DFT results

NiAl(110) slab with one H atom substituted at the Ni site 4.2 Å below its Al/Ni-terminated surface, H sits at the side of the vacancy, whose formation is included / r²SCAN+rVV10 on rescaled rev-vdW-DF2 geometries (remark: the same calculation in rev-vdW-DF2 missed its lab check on pure metals) / substitution energy (H taken from gaseous ½ H2, Ni returned to ferromagnetic solid Ni): 1.44 eV